[r2SCAN+rVV10] hydroxylated rutile SnO2(110), with 4.7 terminal OH and 4.7 bridging OH per nm², after adsorbing 6.2 HF per nm², 1.29 nm² cell (remark: from a provisional projection; sensitive to the slab's thickness): mean ICOHP per F–Sn bond, added F with 1 Sn neighbours = -5.17 eV, average F–Sn ICOBI of added F atoms coordinated to 1 Sn = 0.48